| Crystal | Symmetry | Functional | Minimum first-shell distance around Y [Å] | Maximum distance from Y to its first-shell neighbors [Å] |
|---|---|---|---|---|
| YScO4 | Cm | HSE06 | 2.203 | 2.373 |